compound	case	functional	remark	result
4H-SiC(0001) surface with one OH group bonded to each topmost Si	reaction OH* + BuSH → SBu* + H2O (BuSH = butanethiol), 0.98 nm² periodic slab, gas held at 10 Pa	transition-state theory on optB88-vdW//r2SCAN+rVV10	r2SCAN+rVV10 missed its lab check on sticking probabilities; a higher saddle may lie on the way; on the hexagonally stacked one of this polytype's two terraces	Arrhenius activation energy of the reaction from the adsorbed state at 250 °C 3.29 eV; base-10 logarithm of the unimolecular rate constant from the adsorbed state in s⁻¹ at 250 °C -21.2; log10 of the backward rate constant (s⁻¹) at 250 °C -10.0; log10 of the reaction probability per impingement at T = 250 °C -33.3
amorphous SiO2 with 4.1 OH per nm²	reaction O-H* + HfCp(NMe2)3 → O-Hf(C5H5)(NMe2)2* + HNMe2 (HfCp(NMe2)3 = (cyclopentadienyl)tris(dimethylamido)hafnium) at a full inhibitor layer of acetic acid (bound by AcOH + OH* → C2H3O2* + H2O; 3.4 per nm²), 1.45 nm² cell, gas at 10 Pa	transition-state theory on ωB97M-V//r2SCAN+rVV10	not checked against measurements; an unconfirmed saddle; one patch of a glass that a learned potential made; the slab has a lower form; with estimated vibrations	Arrhenius activation energy of the reaction from the adsorbed state at 250 °C 0.49 eV; base-10 logarithm of the unimolecular rate constant from the adsorbed state in s⁻¹ at 250 °C 5.5; log10 of the backward rate constant (s⁻¹) at 250 °C 11.8; log10 of the reaction probability per impingement at T = 250 °C -6.4
clean (0001) facet of Co	reaction Ru(tmm)(CO)3 → C7H5O3Ru* + H* (by C-H scission; Ru(tmm)(CO)3 = tricarbonyl(trimethylenemethane)ruthenium) at a full inhibitor layer of acetylacetone (enol) (bound by Hacac → C5H7O2* + ½ H2; 2.7 per nm²), less one molecule per cell,, 1.47 nm² periodic slab, gas held at 10 Pa	transition-state theory on optB88-vdW//r2SCAN+rVV10	not checked against measurements; an unconfirmed saddle; the inhibitors move aside, over an unknown barrier; with estimated vibrations	Arrhenius activation energy of the reaction from the adsorbed state at 250 °C 0.89 eV; base-10 logarithm of the unimolecular rate constant from the adsorbed state in s⁻¹ at 250 °C 4.2; log10 of the reaction probability per impingement at T = 250 °C 0.0
amorphous HfO<sub>2</sub> with 6.7×10¹⁴ OH/cm²	reaction O-H* + Ru(tmm)(CO)3 → O-Ru(CO)3(tmm·H)* (Ru(tmm)(CO)3 = tricarbonyl(trimethylenemethane)ruthenium) at a full inhibitor layer of 3-hexyne (bound by hexyne + H* → C6H11*; 2.5 per nm²), 1.19 nm² periodic slab, gas held at 10 Pa	transition-state theory on optB88-vdW//r2SCAN+rVV10	not checked against measurements; one patch of a glass that a learned potential made; with estimated vibrations	Arrhenius activation energy of the reaction from the adsorbed state at 250 °C 2.62 eV; base-10 logarithm of the unimolecular rate constant from the adsorbed state in s⁻¹ at 250 °C -13.4; log10 of the backward rate constant (s⁻¹) at 250 °C 1.4; lg(r<sub>f</sub> / s⁻¹) per site, reverse reaction excluded, T = 250 °C -20.3
clean (110) facet of W	reaction C2H3O2* + H2O → AcOH + OH* at a full inhibitor layer of acetic acid (bound by AcOH → C2H3O2* + ½ H2; 7.4 per nm²), 1.48 nm² periodic slab, gas held at 10 Pa	transition-state theory on r2SCAN+rVV10	this method missed its lab check on layers' densities and losses; a higher saddle may lie on the way; an unconfirmed saddle; an upper limit	Arrhenius activation energy of the reaction from the adsorbed state at 250 °C 2.29 eV; log10 of the pre-exponential factor for the reaction from the adsorbed state in s⁻¹ at 250 °C 11.3; base-10 logarithm of the unimolecular rate constant from the adsorbed state in s⁻¹ at 250 °C -10.8; log10 of the backward rate constant (s⁻¹) at 250 °C 1.5; log10 of the reaction probability per impingement at T = 250 °C -24.5
bare Ge(100), with buckled dimers (p(2×2))	reaction GeH4 → GeH3* + H*, 1.28 nm² cell, gas at 10 Pa	transition-state theory on HSE06-D3(BJ)//r2SCAN+rVV10	r2SCAN+rVV10 missed its lab check on sticking probabilities; a lower path may exist	Arrhenius activation energy of the reaction from the adsorbed state at 250 °C 0.68 eV; base-10 logarithm of the unimolecular rate constant from the adsorbed state in s⁻¹ at 250 °C 5.6; log10 of the backward rate constant (s⁻¹) at 250 °C -3.9; lg(r<sub>f</sub> / s⁻¹) per site, reverse reaction excluded, T = 250 °C -0.5
amorphous Al<sub>2</sub>O<sub>3</sub> with 7.2×10¹⁴ OH/cm²	reaction O-H* + RuCpEt(CO)2 → O-RuEt(CO)2* + CpH (RuCpEt(CO)2 = dicarbonyl(cyclopentadienyl)(ethyl)ruthenium), 1.11 nm² periodic slab, gas held at 10 Pa	transition-state theory on HSE06-D3(BJ)//r2SCAN+rVV10	r2SCAN+rVV10 missed its lab check on sticking probabilities; a higher saddle may lie on the way; includes a surface proton's move; one patch of a glass that a learned potential made; the slab has a lower form	Arrhenius activation energy of the reaction from the adsorbed state at 250 °C 1.28 eV; base-10 logarithm of the unimolecular rate constant from the adsorbed state in s⁻¹ at 250 °C 0.4
bare TiN(100)	reaction Mo(PhEt)2 → C16H19Mo* + H* (by C-H scission, on the surface's metal atoms; Mo(PhEt)2 = bis(ethylbenzene)molybdenum) at a full inhibitor layer of aniline (bound by aniline → C6H6N* + ½ H2; 4.5 per nm²), 1.78 nm² cell, gas at 10 Pa	transition-state theory on optB88-vdW//r2SCAN+rVV10	not checked against measurements; a structure isn't fully relaxed; from a constrained structure, not a true saddle; with estimated vibrations	Arrhenius activation energy of the reaction from the adsorbed state at 250 °C 4.25 eV; base-10 logarithm of the unimolecular rate constant from the adsorbed state in s⁻¹ at 250 °C -28.1; log10 of the reaction probability per impingement at T = 250 °C -38.9